Computed values

[r2SCAN] tetragonal Ru4LaCsAs4 (space group P4mm): bulk modulus = 47 GPa
[r²SCAN+rVV10] monoclinic SnHgCs2S4 (space group C2/c): bulk modulus = 26 GPa
[r2SCAN] Ba2O(O2) (space group P4/nmm): bulk modulus = 69 GPa
[r2SCAN] TlMgB5O10 (space group P21/c): bulk modulus = 127 GPa
[r²SCAN+U+rVV10] Co2O3 (space group C2/m): bulk modulus = 97 GPa
[r2SCAN] hexagonal RuRe2N (space group P-6m2): bulk modulus = 397 GPa
[r²SCAN+rVV10] Ba2ZnSi3 (space group P6/mmm): bulk modulus = 57 GPa
[r²SCAN+D4] monoclinic NbZrTe4 (space group P2/m): bulk modulus = 28 GPa
[r²SCAN+rVV10] K2ZnH2Te (space group Pmmn): bulk modulus = 21 GPa
[r2SCAN] rhombohedral MgGa3Ru4B8O24 (space group R-3): bulk modulus = 206 GPa
[r2SCAN] orthorhombic Ga6Re5WSi6 (space group Cmm2): bulk modulus = 217 GPa
[r2SCAN] HfRu2Ta3O12 (space group Cmm2): bulk modulus = 234 GPa